First-principles data

Formula, System, Functional, Remark, Result
two-atom system of uncharged In and Cs in free space, "lowest state found, E(AB) − E(A) − E(B)", scalar-relativistic r²SCAN, not checked against measurements, interaction energy (1.4 Å apart) 63.49 eV; interaction energy (1.5 Å apart) 44.74 eV; interaction energy (1.6 Å apart) 31.76 eV; interaction energy (1.8 Å apart) 16.13 eV; interaction energy (2 Å apart) 8.140 eV; interaction energy (2.2 Å apart) 3.954 eV
two-atom system of uncharged H and Br in free space, "lowest state found, E(AB) − E(A) − E(B)", scalar-relativistic Hartree-Fock, not checked against measurements, interaction energy (0.25 Å apart) 448.7 eV; interaction energy (0.3 Å apart) 296.2 eV; interaction energy (0.35 Å apart) 206.8 eV; interaction energy (0.4 Å apart) 150.5 eV; interaction energy (0.45 Å apart) 112.5 eV; interaction energy (0.5 Å apart) 85.27 eV
two-atom system of uncharged As and Ta in free space, "lowest state found, E(AB) − E(A) − E(B)", scalar-relativistic r²SCAN, not checked against measurements, interaction energy (0.8 Å apart) 481.4 eV; interaction energy (0.9 Å apart) 294.5 eV
two-atom system of uncharged Zn and Te in free space, "lowest state found, E(AB) − E(A) − E(B)", scalar-relativistic PBE0, not checked against measurements, interaction energy (2.2 Å apart) -0.737 eV; interaction energy (2.4 Å apart) -0.893 eV